With r²SCAN+rVV10, we obtain for the reaction Si-O + HCl → Si-Cl + H-O of one molecule with one Si-O bond in phosphosilicate glass (PSG) with P:Si = 1:8 (Si$_{32}$P$_4$O$_{74}$ model) (at one typical 1.61 Å bond of the attacked SiO4 unit, leaving O shared by 2 Si with a bond angle of 158°, transition-state values) (remark: the glass is a bond-switching model) a Bader charge on the attacked Si atom of 3.22 e, a Bader effective charge of the departing O atom of -1.51 e, a net atomic charge of the molecule's Cl from Bader analysis of -0.70 e and a net Bader charge on the transferring H of 0.62 e.